First-principles data

| Compound | System | Functional | Remark | Result |
|---|---|---|---|---|
| O in place of N at the 180° domain wall on (10-10) in wurtzite AlN | the zigzag inversion boundary IDB*, charge +1, one defect per 185 Å² of wall, wall moving held flat | LDA on r²SCAN+rVV10 geometries | not checked against measurements; uncorrected for its images' field, which can attract the wall | barrier to the wall stepping through the defect in the more favorable direction 5.325 eV; harder-direction activation barrier for a domain-wall step across the defect 5.528 eV; overall migration barrier of the domain wall past the defect in the easier direction 5.924 eV; overall migration barrier of the domain wall past the defect in the harder direction 5.924 eV |
| zirconium substituting for titanium at the 180-degree domain wall on (100) in tetragonal PbTiO3 | with a and b clamped to SrTiO3, charge 0, defect at (0.5, 0.5, 0.5) of the non-polar parent's cell, one defect per 65 Å² of wall, wall moving held flat | HSE06 on r²SCAN+rVV10 geometries | not checked against measurements; may not be converged with the cell's length | barrier to the wall stepping through the defect in the more favorable direction 0.277 eV; harder-direction activation barrier for a domain-wall step across the defect 0.278 eV; overall migration barrier of the domain wall past the defect in the easier direction 0.498 eV; overall migration barrier of the domain wall past the defect in the harder direction 0.499 eV; intrinsic domain-wall motion barrier (no defect) for the same wall area 0.402 eV |
| an interstitial Li at the 180° domain wall on (010) in polar orthorhombic (Pca21) Hf0.5Zr0.5O2 | with the tetragonal pattern reversed and the polar layers in register, which is locally Pbca, cations ordered in planes that alternate along c, charge +1, defect at (0, 0, 0.5) of the non-polar parent's cell, one defect per 53 Å² of wall, wall moving with oxygen crossing the cation plane | LDA on r²SCAN+rVV10 geometries | not checked against measurements; uncorrected for its images' field, which can attract the wall | barrier to the wall stepping through the defect in the more favorable direction 0.801 eV; harder-direction activation barrier for a domain-wall step across the defect 0.820 eV; overall migration barrier of the domain wall past the defect in the easier direction 0.899 eV; overall migration barrier of the domain wall past the defect in the harder direction 0.899 eV |
| Y_Hf at the 180° domain wall on (010) in polar orthorhombic Hf0.5Zr0.5O2 (space group Pca2_1) | with the tetragonal pattern reversed and the polar layers in register, which is locally Pbca, cations ordered in planes that alternate along c, charge -1, defect at (0, 0, 0) of the non-polar parent's cell, one defect per 53 Å² of wall, wall moving with oxygen crossing the cation plane | LDA on r²SCAN+rVV10 geometries | not checked against measurements; uncorrected for its images' field, which can attract the wall | barrier to the wall stepping through the defect in the more favorable direction 0.822 eV; harder-direction activation barrier for a domain-wall step across the defect 0.867 eV; overall migration barrier of the domain wall past the defect in the easier direction 0.832 eV; overall migration barrier of the domain wall past the defect in the harder direction 0.869 eV |
| (Si_Al, C_N) defect pair at the 180° domain wall parallel to (10-10) in hexagonal wurtzite AlN | the zigzag inversion boundary IDB*, charge 0, defect at (0.333, 0.667, 0) and (0.333, 0.667, -0.5) of the non-polar parent's cell, one defect per 93 Å² of wall, wall moving held flat | PBEsol on r²SCAN+rVV10 geometries | not checked against measurements | barrier to the wall stepping through the defect in the more favorable direction 2.190 eV; harder-direction activation barrier for a domain-wall step across the defect 3.169 eV; overall migration barrier of the domain wall past the defect in the easier direction 3.049 eV; overall migration barrier of the domain wall past the defect in the harder direction 3.687 eV; intrinsic domain-wall motion barrier (no defect) for the same wall area 2.868 eV |
| Ti on the Al site at the 180° domain boundary on the (21-30) plane in wurtzite AlN | an IDB* with a kink every 2½ cells, whose step moves those kinks, charge +1, one defect per 82 Å² of wall | PBEsol on r²SCAN+rVV10 geometries | not checked against measurements; uncorrected for its images' field, which can attract the wall | barrier to the wall stepping through the defect in the more favorable direction 0.726 eV; harder-direction activation barrier for a domain-wall step across the defect 0.726 eV; overall migration barrier of the domain wall past the defect in the easier direction 1.035 eV; overall migration barrier of the domain wall past the defect in the harder direction 1.069 eV |
| As on the N site at the 180° domain boundary on the (10-10) plane in wurtzite GaN | the zigzag inversion boundary IDB*, charge 0, one defect per 99 Å² of wall, wall moving held flat | PBEsol on r²SCAN+rVV10 geometries | not checked against measurements | barrier to the wall stepping through the defect in the more favorable direction 3.366 eV; harder-direction activation barrier for a domain-wall step across the defect 3.407 eV; overall migration barrier of the domain wall past the defect in the easier direction 3.527 eV; overall migration barrier of the domain wall past the defect in the harder direction 3.549 eV; intrinsic domain-wall motion barrier (no defect) for the same wall area 3.305 eV |
| O vacancy at the 180° domain boundary on the (010) plane in polar Pca2₁ HfO2 | with the tetragonal pattern reversed and the polar layers in register, which is locally Pbca, charge +2, defect at (0.25, 0.75, 0.25) of the non-polar parent's cell, 3-fold O site, one defect per 53 Å² of wall, wall moving with oxygen staying in its cation tetrahedron | LDA on r²SCAN+rVV10 geometries | not checked against measurements; the top may be too high, as the path runs back on itself; uncorrected for its images' field, which can attract the wall | barrier to the wall stepping through the defect in the more favorable direction 0.529 eV; harder-direction activation barrier for a domain-wall step across the defect 0.629 eV; overall migration barrier of the domain wall past the defect in the easier direction 1.975 eV; overall migration barrier of the domain wall past the defect in the harder direction 1.975 eV |
| F_O at the 180° domain wall on (010) in polar orthorhombic HfO2 (space group Pca2_1) | with the tetragonal pattern kept and the polar layers in register, charge +1, defect at (0.25, 0.25, 0.25) of the non-polar parent's cell, 4-fold O site, one defect per 53 Å² of wall, wall moving with oxygen staying in its cation tetrahedron | LDA on r²SCAN+rVV10 geometries | not checked against measurements; uncorrected for its images' field, which can attract the wall | barrier to the wall stepping through the defect in the more favorable direction 0.014 eV; harder-direction activation barrier for a domain-wall step across the defect 0.422 eV; overall migration barrier of the domain wall past the defect in the easier direction 0.695 eV; overall migration barrier of the domain wall past the defect in the harder direction 0.696 eV |
| Ge_Zr at the 180° domain wall on (010) in polar orthorhombic ZrO2 (space group Pca2_1) | with the tetragonal pattern kept and the polar layers in register, charge 0, defect at (0, 0, 0) of the non-polar parent's cell, one defect per 54 Å² of wall, wall moving with oxygen staying in its cation tetrahedron | r²SCAN on r²SCAN+rVV10 geometries | not checked against measurements; the wall slides freely from some places | barrier to the wall stepping through the defect in the more favorable direction 0.004 eV; harder-direction activation barrier for a domain-wall step across the defect 0.260 eV; overall migration barrier of the domain wall past the defect in the easier direction 0.724 eV; overall migration barrier of the domain wall past the defect in the harder direction 0.724 eV |
| Zn in place of Al at the 180° domain wall on (11-20) in wurtzite AlN | the armchair inversion boundary, charge -1, one defect per 107 Å² of wall, wall moving held flat | r²SCAN+rVV10 | not checked against measurements; uncorrected for its images' field, which can attract the wall | barrier to the wall stepping through the defect in the more favorable direction 1.957 eV; harder-direction activation barrier for a domain-wall step across the defect 1.957 eV; overall migration barrier of the domain wall past the defect in the easier direction 2.110 eV; overall migration barrier of the domain wall past the defect in the harder direction 2.110 eV |
| Li on the Al site at the 180° domain boundary on the (11-20) plane in wurtzite AlN | the armchair inversion boundary, charge -2, one defect per 107 Å² of wall, wall moving held flat | r²SCAN+rVV10 | not checked against measurements; uncorrected for its images' field, which can attract the wall | barrier to the wall stepping through the defect in the more favorable direction 1.683 eV; harder-direction activation barrier for a domain-wall step across the defect 1.683 eV; overall migration barrier of the domain wall past the defect in the easier direction 2.162 eV; overall migration barrier of the domain wall past the defect in the harder direction 2.162 eV |
| Al in place of Hf at the 180° domain wall on (110) in polar orthorhombic (Pca21) HfO2 | with the tetragonal pattern reversed and the polar layers in register, charge -1, defect at (0, 0, 0) of the non-polar parent's cell, one defect per 73 Å² of wall, wall moving with oxygen crossing the cation plane | r²SCAN+rVV10 | not checked against measurements; depends on the cell's width; a lower path may be missing; uncorrected for its images' field, which can attract the wall | barrier to the wall stepping through the defect in the more favorable direction 0.280 eV; harder-direction activation barrier for a domain-wall step across the defect 0.448 eV; overall migration barrier of the domain wall past the defect in the easier direction 0.442 eV; overall migration barrier of the domain wall past the defect in the harder direction 0.448 eV |
| As on the N site at the 180° domain boundary on the (10-10) plane in wurtzite AlN | the zigzag inversion boundary IDB*, charge 0, one defect per 93 Å² of wall, wall moving held flat | PBEsol on r²SCAN+rVV10 geometries | not checked against measurements | barrier to the wall stepping through the defect in the more favorable direction 3.007 eV; harder-direction activation barrier for a domain-wall step across the defect 3.064 eV; overall migration barrier of the domain wall past the defect in the easier direction 3.147 eV; overall migration barrier of the domain wall past the defect in the harder direction 3.181 eV; intrinsic domain-wall motion barrier (no defect) for the same wall area 2.868 eV |
| Si on the Zn site at the 180° domain boundary on the (21-30) plane in wurtzite ZnO | an IDB* with a kink every 2½ cells, whose step moves those kinks, charge +2, one defect per 89 Å² of wall | r²SCAN+rVV10 | not checked against measurements; uncorrected for its images' field, which can attract the wall | barrier to the wall stepping through the defect in the more favorable direction 0.879 eV; harder-direction activation barrier for a domain-wall step across the defect 0.889 eV; overall migration barrier of the domain wall past the defect in the easier direction 0.879 eV; overall migration barrier of the domain wall past the defect in the harder direction 1.007 eV |
| Ta_Hf at the 180° domain wall on (010) in polar orthorhombic Hf0.5Zr0.5O2 (space group Pca2_1) | with the tetragonal pattern kept and the polar layers in register, cations ordered in planes that alternate along c, charge +1, defect at (0, 0, 0) of the non-polar parent's cell, one defect per 53 Å² of wall, wall moving with oxygen staying in its cation tetrahedron | LDA on r²SCAN+rVV10 geometries | not checked against measurements; uncorrected for its images' field, which can attract the wall | barrier to the wall stepping through the defect in the more favorable direction 0.255 eV; harder-direction activation barrier for a domain-wall step across the defect 0.305 eV; overall migration barrier of the domain wall past the defect in the easier direction 0.274 eV; overall migration barrier of the domain wall past the defect in the harder direction 0.305 eV |
| Ga on the Al site at the 180° domain boundary on the (10-10) plane in wurtzite AlN | the zigzag inversion boundary IDB*, charge 0, one defect per 93 Å² of wall, wall moving held flat | LDA on r²SCAN+rVV10 geometries | not checked against measurements | barrier to the wall stepping through the defect in the more favorable direction 3.034 eV; harder-direction activation barrier for a domain-wall step across the defect 3.050 eV; overall migration barrier of the domain wall past the defect in the easier direction 3.097 eV; overall migration barrier of the domain wall past the defect in the harder direction 3.098 eV; intrinsic domain-wall motion barrier (no defect) for the same wall area 2.976 eV |
| Ce_Hf at the 180° domain wall on (010) in polar orthorhombic HfO2 (space group Pca2_1) | with the tetragonal pattern reversed and the polar layers in register, which is locally Pbca, charge 0, defect at (0, 0, 0) of the non-polar parent's cell, one defect per 53 Å² of wall, wall moving with oxygen crossing the cation plane | HSE06 on r²SCAN+rVV10 geometries | not checked against measurements | barrier to the wall stepping through the defect in the more favorable direction 1.000 eV; harder-direction activation barrier for a domain-wall step across the defect 1.040 eV; overall migration barrier of the domain wall past the defect in the easier direction 1.027 eV; overall migration barrier of the domain wall past the defect in the harder direction 1.040 eV; intrinsic domain-wall motion barrier (no defect) for the same wall area 0.930 eV |
| Zr_Hf at the 180° domain wall on (010) in polar orthorhombic HfO2 (space group Pca2_1) | with the tetragonal pattern reversed and the polar layers in register, which is locally Pbca, charge 0, defect at (0, 0, 0) of the non-polar parent's cell, one defect per 53 Å² of wall, wall moving with oxygen staying in its cation tetrahedron | r²SCAN on r²SCAN+rVV10 geometries | not checked against measurements | barrier to the wall stepping through the defect in the more favorable direction 2.040 eV; harder-direction activation barrier for a domain-wall step across the defect 2.046 eV; overall migration barrier of the domain wall past the defect in the easier direction 2.065 eV; overall migration barrier of the domain wall past the defect in the harder direction 2.065 eV; intrinsic domain-wall motion barrier (no defect) for the same wall area 2.063 eV |
| Sc on the Al site at the 180° domain boundary on the (21-30) plane in wurtzite AlN | an IDB* with a kink every 2½ cells, whose step moves those kinks, at -2% biaxial strain across the polar axis, charge 0, one defect per 81 Å² of wall | HSE06 on r²SCAN+rVV10 geometries | not checked against measurements | barrier to the wall stepping through the defect in the more favorable direction 1.067 eV; harder-direction activation barrier for a domain-wall step across the defect 1.083 eV; overall migration barrier of the domain wall past the defect in the easier direction 1.336 eV; overall migration barrier of the domain wall past the defect in the harder direction 1.353 eV; intrinsic domain-wall motion barrier (no defect) for the same wall area 1.235 eV |
| substitutional F on the O site at the 180° (11-20) domain wall of LiNbO3 (R3c) | the Y wall, charge +1, defect at (0.25, 0.625, 0.875) of the non-polar parent's rhombohedral cell, one defect per 82 Å² of wall | LDA on r²SCAN+rVV10 geometries | not checked against measurements; uncorrected for its images' field, which can attract the wall | barrier to the wall stepping through the defect in the more favorable direction 0.091 eV; harder-direction activation barrier for a domain-wall step across the defect 0.218 eV; overall migration barrier of the domain wall past the defect in the easier direction 0.220 eV; overall migration barrier of the domain wall past the defect in the harder direction 0.236 eV |
| H_O at the 180° domain wall on (010) in polar orthorhombic Hf0.5Zr0.5O2 (space group Pca2_1) | with the tetragonal pattern reversed and the polar layers in register, which is locally Pbca, cations ordered in planes that alternate along c, charge +1, defect at (0.25, 0.75, 0.25) of the non-polar parent's cell, 3-fold O site, one defect per 53 Å² of wall, wall moving with oxygen crossing the cation plane | r²SCAN+rVV10 | not checked against measurements; uncorrected for its images' field, which can attract the wall | barrier to the wall stepping through the defect in the more favorable direction 0.710 eV; harder-direction activation barrier for a domain-wall step across the defect 0.803 eV; overall migration barrier of the domain wall past the defect in the easier direction 0.879 eV; overall migration barrier of the domain wall past the defect in the harder direction 0.882 eV |
| N_O at the 180° domain wall on (010) in polar orthorhombic Hf0.5Zr0.5O2 (space group Pca2_1) | with the tetragonal pattern kept and the polar layers in register, cations ordered in planes that alternate along c, at -2% biaxial strain across the polar axis, charge -1, defect at (0.25, 0.75, 0.25) of the non-polar parent's cell, 3-fold O site, one defect per 53 Å² of wall, wall moving with oxygen staying in its cation tetrahedron | r²SCAN+rVV10 | not checked against measurements; the periodic cell distorts the wall's potential step; a lower state, in which the wall leaves or distant rows reverse, isn't counted; corrected for a drift in the clean cell's energy; uncorrected for its images' field, which can attract the wall | barrier to the wall stepping through the defect in the more favorable direction 0.011 eV; harder-direction activation barrier for a domain-wall step across the defect 0.392 eV |
| O vacancy at the 180° domain boundary on the (010) plane in polar Pca2₁ Hf0.5Zr0.5O2 | with the tetragonal pattern reversed and the polar layers in register, which is locally Pbca, cations ordered in planes that alternate along c, charge 0, defect at (0.25, 0.25, 0.25) of the non-polar parent's cell, 4-fold O site, one defect per 53 Å² of wall, wall moving with oxygen crossing the cation plane | LDA on r²SCAN+rVV10 geometries | not checked against measurements | barrier to the wall stepping through the defect in the more favorable direction 0.802 eV; harder-direction activation barrier for a domain-wall step across the defect 0.804 eV; overall migration barrier of the domain wall past the defect in the easier direction 0.804 eV; overall migration barrier of the domain wall past the defect in the harder direction 0.805 eV; intrinsic domain-wall motion barrier (no defect) for the same wall area 0.766 eV |
| B on the Al site at the 180° domain boundary on the (21-30) plane in wurtzite AlN | an IDB* with a kink every 2½ cells, whose step moves those kinks, charge 0, one defect per 82 Å² of wall | HSE06 on r²SCAN+rVV10 geometries | not checked against measurements | barrier to the wall stepping through the defect in the more favorable direction 0.742 eV; harder-direction activation barrier for a domain-wall step across the defect 0.746 eV; overall migration barrier of the domain wall past the defect in the easier direction 1.234 eV; overall migration barrier of the domain wall past the defect in the harder direction 1.235 eV; intrinsic domain-wall motion barrier (no defect) for the same wall area 1.011 eV |
| N_O at the 180° domain wall on (010) in polar orthorhombic ZrO2 (space group Pca2_1) | with the tetragonal pattern reversed and the polar layers in register, which is locally Pbca, charge -1, defect at (0.25, 0.25, 0.25) of the non-polar parent's cell, 4-fold O site, one defect per 54 Å² of wall, wall moving with oxygen crossing the cation plane | r²SCAN on r²SCAN+rVV10 geometries | not checked against measurements; uncorrected for its images' field, which can attract the wall | barrier to the wall stepping through the defect in the more favorable direction 0.701 eV; harder-direction activation barrier for a domain-wall step across the defect 0.704 eV; overall migration barrier of the domain wall past the defect in the easier direction 0.762 eV; overall migration barrier of the domain wall past the defect in the harder direction 0.768 eV |
| Ba on the Al site at the 180° domain boundary on the (10-10) plane in wurtzite AlN | the zigzag inversion boundary IDB*, charge -1, one defect per 93 Å² of wall, wall moving held flat | r²SCAN+rVV10 | not checked against measurements; uncorrected for its images' field, which can attract the wall | barrier to the wall stepping through the defect in the more favorable direction 3.919 eV; harder-direction activation barrier for a domain-wall step across the defect 4.021 eV; overall migration barrier of the domain wall past the defect in the easier direction 4.178 eV; overall migration barrier of the domain wall past the defect in the harder direction 4.294 eV |
| Fe on the Al site at the 180° domain boundary on the (10-10) plane in wurtzite AlN | the zigzag inversion boundary IDB*, charge 0, one defect per 93 Å² of wall, wall moving held flat | r²SCAN on r²SCAN+rVV10 geometries | not checked against measurements | barrier to the wall stepping through the defect in the more favorable direction 3.030 eV; harder-direction activation barrier for a domain-wall step across the defect 3.111 eV; overall migration barrier of the domain wall past the defect in the easier direction 3.168 eV; overall migration barrier of the domain wall past the defect in the harder direction 3.184 eV; intrinsic domain-wall motion barrier (no defect) for the same wall area 3.110 eV |
| substitutional Ca on the Li site at the 180° (11-20) domain wall of LiNbO3 (R3c) | the Y wall, charge +1, defect at (0.25, 0.25, 0.25) of the non-polar parent's rhombohedral cell, one defect per 82 Å² of wall | LDA on r²SCAN+rVV10 geometries | not checked against measurements; uncorrected for its images' field, which can attract the wall | barrier to the wall stepping through the defect in the more favorable direction 0.099 eV; harder-direction activation barrier for a domain-wall step across the defect 0.155 eV; overall migration barrier of the domain wall past the defect in the easier direction 0.184 eV; overall migration barrier of the domain wall past the defect in the harder direction 0.204 eV |
| Sc in place of Al paired with O in place of N at the 180° domain wall on (21-30) in wurtzite AlN | an IDB* with a kink every 2½ cells, whose step moves those kinks, charge +1, defect at (0.333, 0.667, 0) and (0.333, 0.667, -0.5) of the non-polar parent's cell, one defect per 82 Å² of wall | r²SCAN+rVV10 | not checked against measurements; uncorrected for its images' field, which can attract the wall | barrier to the wall stepping through the defect in the more favorable direction 0.603 eV; harder-direction activation barrier for a domain-wall step across the defect 0.774 eV; overall migration barrier of the domain wall past the defect in the easier direction 1.241 eV; overall migration barrier of the domain wall past the defect in the harder direction 1.408 eV |
| V_N at a (21-30) 180° domain wall in wurtzite AlN | an IDB* with a kink every 2½ cells, whose step moves those kinks, at +2% biaxial strain across the polar axis, charge +1, one defect per 82 Å² of wall | r²SCAN on r²SCAN+rVV10 geometries | not checked against measurements; uncorrected for its images' field, which can attract the wall | barrier to the wall stepping through the defect in the more favorable direction 0.538 eV; harder-direction activation barrier for a domain-wall step across the defect 0.539 eV; overall migration barrier of the domain wall past the defect in the easier direction 1.029 eV; overall migration barrier of the domain wall past the defect in the harder direction 1.060 eV |
| vacancy of Pb paired with a vacancy of O at the 180° domain wall on (100) in tetragonal PbTiO3 | with a and b clamped to SrTiO3, charge 0, defect at (0, 0, 0) and (-0.5, -0.5, 0) of the non-polar parent's cell, one defect per 65 Å² of wall, wall moving held flat | r²SCAN on r²SCAN+rVV10 geometries | not checked against measurements; the defect partly reverses its neighbours | barrier to the wall stepping through the defect in the more favorable direction 0.096 eV; harder-direction activation barrier for a domain-wall step across the defect 0.208 eV; overall migration barrier of the domain wall past the defect in the easier direction 0.769 eV; overall migration barrier of the domain wall past the defect in the harder direction 0.769 eV |